DFT results

cubic AlCo in Pm-3m, #221 (compression ∥ [111], all other σij = 0) was studied in DFT (r2SCAN), where its volumetric strain (expansion positive) under 12% compressive strain equals -8.1 %, its volumetric strain (expansion positive) under 14% compressive strain equals -9.5 % and its volumetric strain (expansion positive) under 16% compressive strain equals -10.9 %.
ScN in Fm-3m (in shear on (111) along [11-2], other stresses relaxed) was studied in DFT (r2SCAN), where its ΔV/V0 at shear strain γ = 1.4% equals 0.0 %, its ΔV/V0 at shear strain γ = 3.5% equals 0.1 % and its ΔV/V0 at shear strain γ = 7% equals 0.6 %.
Within DFT (r2SCAN), a periodically ordered alloy containing 1 Be_In per 8 In lattice sites in InP in F-43m, #216 (neutral In7BeP8 supercell, space group F-43m, uniaxial tension along [111], all other stress components relaxed) is found to have a volume change at 12.5% tensile strain of 7.3 %, a volume change at 15% tensile strain of 9.2 %, a volume change at 17.5% tensile strain of 11.3 %, a volume change at 18.9% tensile strain of 12.6 %, a volume change at 19.5% tensile strain of 13.3 % and a volume change at 20% tensile strain of 13.8 %.
Within DFT (PBEsol), cubic Ni in Fm-3m, #225 (under (110)[001] shear, all other stress components relaxed) (remark: past the first instability in PBEsol) is found to have a ΔV/V0 at shear strain γ = 17.5% of 2.6 %, a ΔV/V0 at shear strain γ = 21% of 3.7 %, a ΔV/V0 at shear strain γ = 24.5% of 5.0 %, a ΔV/V0 at shear strain γ = 28% of 6.4 %, a ΔV/V0 at shear strain γ = 30% of 7.2 % and a ΔV/V0 at shear strain γ = 31.5% of 7.7 %.
Within DFT (r2SCAN), TiO2 in I41/amd (anatase structure, in tension along [001], other stresses relaxed) is found to have a volume change at 15% tensile strain of 5.1 %.
Within DFT (PBEsol), hexagonal Co in P63/mmc, #194 (triaxial tension, σ1 = σ2 = σ3) (remark: past the first instability in PBEsol) is found to have a volumetric strain at 8% mean normal strain of 26.0 %, a volumetric strain at 10% mean normal strain of 33.1 %, a volumetric strain at 12% mean normal strain of 40.5 %, a volumetric strain at 14% mean normal strain of 48.2 %, a volumetric strain at 16% mean normal strain of 56.1 % and a volumetric strain at 18% mean normal strain of 64.3 %.
Within DFT (r2SCAN), FeAl in Pm-3m (in shear on (112) along [-1-11], other stresses relaxed) (remark: a lower, probably false magnetic state was set aside; run without spin, though a magnetic state lies lower at the highest stress) is found to have a ΔV/V0 at shear strain γ = 1.4% of 0.0 %, a ΔV/V0 at shear strain γ = 3.5% of 0.0 % and a ΔV/V0 at shear strain γ = 7% of 0.2 %.
cubic ZrN in Fm-3m, #225 (under (110)[001] shear, all other stress components relaxed) was studied in DFT (r2SCAN), where its ΔV/V0 at shear strain γ = 21% equals 0.0 %, its ΔV/V0 at shear strain γ = 24.5% equals 0.1 %, its ΔV/V0 at shear strain γ = 28% equals 0.1 % and its ΔV/V0 at shear strain γ = 31.5% equals 0.3 %.
cubic Nb in Im-3m, #229 (under (112)[11-1] shear, all other stress components relaxed) was studied in DFT (r2SCAN) (remark: the structure may change to another form before the highest stress), where its ΔV/V0 at shear strain γ = 28% equals 1.9 %.
Within DFT (r2SCAN), cubic GaSb in F-43m, #216 ([111] tensile test at a constant confining pressure of 4 GPa, other stresses relaxed, stress and strain measured from the hydrostatically compressed state) is found to have a volume change at 1% tensile strain of 0.6 %, a volume change at 2.5% tensile strain of 1.4 %, a volume change at 5% tensile strain of 2.9 %, a volume change at 7.5% tensile strain of 4.5 %, a volume change at 10% tensile strain of 6.1 % and a volume change at 12.5% tensile strain of 7.8 %.
hexagonal ZnO in P63mc, #186 (WZ phase, relaxed shear along [1-100] on (0001), constant P = −2 GPa, τ and γ referenced to the hydrostatic state) was studied in DFT (r2SCAN), where its ΔV/V0 at shear strain γ = 36.8% equals -6.4 % and its ΔV/V0 at shear strain γ = 38.5% equals -7.0 %.
tetragonal SiO2 in P41212, #92 (low cristobalite, [100] uniaxial tensile loading, transverse and shear stresses relaxed) was studied in DFT (r2SCAN), where its volume change at 1% tensile strain equals 1.2 %, its volume change at 2.5% tensile strain equals 2.9 %, its volume change at 5% tensile strain equals 6.0 %, its volume change at 6.2% tensile strain equals 7.4 %, its volume change at 6.9% tensile strain equals 8.2 % and its volume change at 7.5% tensile strain equals 9.0 %.
Within DFT (r2SCAN), an ordered alloy with W on 1 of 16 Cu sites in Cu in Fm-3m (neutral Cu15W cell of symmetry Im-3m, in tension along [110], other stresses relaxed) is found to have a volume change at 1% tensile strain of 0.3 %, a volume change at 2.5% tensile strain of 0.7 %, a volume change at 5% tensile strain of 1.1 %, a volume change at 6.2% tensile strain of 1.2 %, a volume change at 6.9% tensile strain of 1.2 % and a volume change at 7.5% tensile strain of 1.3 %.
WS2 in P63/mmc (2H polytype, in tension along [2-1-10], other stresses relaxed) was studied in r²SCAN+rVV10, where its volume change at 15% tensile strain equals 6.9 %.
NbAl3 in I4/mmm (D022 structure, under a constant hydrostatic tension of 2 GPa, in tension along [001], other stresses relaxed, stress and strain counted from the hydrostatic state) was studied in DFT (r2SCAN), where its volume change at 1% tensile strain equals 0.8 %, its volume change at 2.5% tensile strain equals 1.9 %, its volume change at 5% tensile strain equals 3.9 %, its volume change at 7.5% tensile strain equals 6.1 %, its volume change at 10% tensile strain equals 8.3 % and its volume change at 12.5% tensile strain equals 10.5 %.
Within DFT (r2SCAN), cubic InAs in F-43m, #216 (constant hydrostatic P = −2 GPa, tension ∥ [111], other σij relaxed, σ and ε referenced to the state under P alone) is found to have a volume change at 1% tensile strain of 0.6 %, a volume change at 2.5% tensile strain of 1.6 %, a volume change at 5% tensile strain of 3.3 %, a volume change at 7.5% tensile strain of 5.1 %, a volume change at 10% tensile strain of 7.1 % and a volume change at 12.5% tensile strain of 9.4 %.